Calculated properties

W3MoS3Se5 (Cm), +1.6% biaxial strain in the (100) plane, other dimensions held | GFN1-xTB (tight binding) | theoretical energy gap: 1.25 eV
BiAsSe2Te (R3m), in the BiSbSe2Te lattice | GW (G₀W₀@PBE) | theoretical energy gap: 0.56 eV